Computed values

| Formula | Space group | Case | measured | Method | Valence band maximum below the vacuum level [eV] |
|---|---|---|---|---|---|
| orthorhombic CaF2 | - | (011) surface, F termination above F and Ca, from the bulk band edges | CaF2 (Fm-3m): ionisation energy 11.96 eV (printed as work function, counted from valence band top) | r²SCAN | 8.76 |
| La3WO9B | #173 | (10-10) surface, 2 O termination above O, from the bulk band edges | - | r²SCAN | 7.22 |
| CdI2-type TiCl2 | - | (11-22) surface, a half layer of Cl termination above Ti, 2 Cl and Ti, from the bulk band edges | - | r²SCAN+U+rVV10 | 5.01 |
| HgCu2SiTeS3 | #8 | (11-1) surface, a half layer of Hg termination above S, from the bulk band edges | - | r²SCAN | 4.82 |